Within diffusion Monte Carlo on cohesion (with LDA's fixed nodes, against r²SCAN), Li3AsO4 (Pmn21) is found to have a DMC correction to the cohesive energy of 0.07 eV per atom.

Within DFT (r2SCAN), GaCaSb$_{2}$ (C2/m, no. 12) is found to have a total magnetic moment per atom of 0.0 Bohr magnetons per atom.